First-principles data

At the RPBE//rev-vdW-DF2 level, an adlayer of HCOO on Ir(211) (1.09 nm² cell) shows a mean formation energy per adsorbate (0.9 per nm², against H2O(g), CH4(g) and H2(g)) of 1.18 eV, a mean formation energy per adsorbate (2.7 per nm², against H2O(g), CH4(g) and H2(g)) of 1.20 eV, a mean formation energy per adsorbate (3.7 per nm², against H2O(g), CH4(g) and H2(g)) of 1.46 eV, a mean formation energy per adsorbate (4.6 per nm², against H2O(g), CH4(g) and H2(g)) of 1.61 eV, a mean formation energy per adsorbate (5.5 per nm², against H2O(g), CH4(g) and H2(g)) of 1.71 eV and a mean formation energy per adsorbate (7.3 per nm², against H2O(g), CH4(g) and H2(g)) of 2.23 eV. According to HSE06 ΔSCF on r2SCAN geometries, Si on Ge's site next to a vacancy of O in rutile GeO2 in P42/mnm (charge 0, atom: Ge with 5 O at 1.90 to 1.95 Å, 1.7 Å from the defect) (remark: such values missed their lab check) has a core-level Ge 2p binding-energy shift (relative to the perfect crystal) of -0.89 eV.